First-principles data

YSeS (P4/nmm) / r²SCAN / formation energy from the elements: -1.88 eV per atom
SnSbTe (P-3m1) / r²SCAN / formation energy from the elements: -0.15 eV per atom
delafossite LuAgO<sub>2</sub> (R-3m) / r²SCAN / formation energy from the elements: -2.47 eV per atom
CsBePO4 (Pnma) / r²SCAN+rVV10 / formation energy from the elements: -2.75 eV per atom